Computed values

Y4Pt3Zn (Imm2); DFT-r2SCAN; Re ε_r at 633 nm wavelength -7.1; imaginary relative permittivity (2nk) at 633 nm 11
AuNbSe2 (P63/mmc); DFT-r2SCAN; Re ε_r at 633 nm wavelength 8.6; imaginary relative permittivity (2nk) at 633 nm 9.8
Ir7La3Ge2 (No. 166); DFT-r2SCAN; Re ε_r at 633 nm wavelength -3.5; imaginary relative permittivity (2nk) at 633 nm 32
BiLa3Te2 (No. 71); r2SCAN+rVV10; Re ε_r at 633 nm wavelength 5.9; imaginary relative permittivity (2nk) at 633 nm 5.5